| Crystal | Theory | Remark | Result |
|---|---|---|---|
| GeO2, doped with 10^15 cm⁻³ Ga, grown at 1300 °C with anion share 1 | Our DFT code (r²SCAN) | - | Fermi level at 300 K 0.275 eV; log10 of the solubility per cm³ 20.78 |
| ZnO grown in a hydrogen ambient (10^−1 bar, 1000 °C, anion share 0.84) with Li at a doping level of 10^15 cm⁻³ and given a post-growth anneal at 750 °C | Our DFT code (r²SCAN) | hydrogen from H2 or its compound with the anion, whichever gives it the lower chemical potential | Fermi level at 300 K 0.294 eV; acceptor level 0.234 eV; supersaturation -1.87 eV |
| GeO2–SnO2 alloy (45% SnO2) doped with Ga to 10^15.8 cm⁻³, grown at 1000 °C, anion share 0.9 and a hydrogen partial pressure of 10^0 bar, with a post-growth anneal at 1000 °C | VASP (PBEsol with hybrid band edges) | hydrogen from H2 or its compound with the anion, whichever gives it the lower chemical potential | Fermi level at 300 K 0.775 eV; log10 of the compensating charge per cm³ 15.5; log10 of the solubility per cm³ 18.26; supersaturation -1.21 eV |
| GaN, doped with 10^17.8 cm⁻³ Mg and 10^17.45 cm⁻³ Ge, grown at 1100 °C with anion share 1 | Our DFT code (r²SCAN) | - | Fermi level at 300 K 0.225 eV; acceptor level 0.218 eV |
| SnO2 grown in a hydrogen ambient (10^0 bar, 1300 °C, anion share 0.9) with Ga at a doping level of 10^15.8 cm⁻³ and given a post-growth anneal at 1000 °C | VASP (PBEsol with hybrid band edges) | hydrogen from H2 or its compound with the anion, whichever gives it the lower chemical potential | Fermi level at 300 K 1.04 eV; log10 of the solubility per cm³ 19.13; supersaturation -1.23 eV |
| c-AlN with 10^15 cm⁻³ of Mg incorporated during growth (1300 °C, anion share 1, 10^−1 bar hydrogen) and a subsequent anneal at 1100 °C | Our DFT code (r²SCAN) | hydrogen from H2 or its compound with the anion, whichever gives it the lower chemical potential | Fermi level at 300 K 0.342 eV; supersaturation -2.09 eV |
| AlN:Mg,In ([Mg] = 10^16.2 cm⁻³, [In] = 10^19 cm⁻³) grown at 1100 °C with anion share 1 | Our DFT code (r²SCAN) | - | Fermi level at 300 K 0.275 eV; acceptor level 0.309 eV; supersaturation -0.370 eV |
| AlN:C ([C] = 10^15.5 cm⁻³, growth temperature 1050 °C, anion share 0) | VASP (PBEsol) | - | Fermi level at 300 K 1.07 eV; log10 of the solubility per cm³ 16.96; supersaturation -0.758 eV |